- the aqueous cleavage of the Si-N bond of Si(NH2)2(OH)-NHSiH3 (a cluster model of silicon nitride) by acetic acid, 3 further explicit waters, etchant at 1 mol/L, an alternative to the lowest path found, associative path: LC-ωPBE-D3(BJ)/SMD//B3LYP-D4 (remark: this method missed its lab check; ωB97M-V's Si-N barriers are far below those from measured etch rates) Gibbs energy barrier at 25 °C (largest rise from the reactants or any minimum reached first) 55.5 kJ/mol
- aqueous SiH(SiH3)(OH)-SiH3 + H2O reaction assisted by H3PO4 (Si–Si cleavage in a cluster model of silicon), 3 additional explicit water molecules, 1 M etchant, direct pathway without an adduct, not the lowest path found: r2SCAN-D4/SMD//B3LYP-D4 (remark: this method missed its lab check) Gibbs energy barrier at 25 °C (largest rise from the reactants or any minimum reached first) 107.0 kJ/mol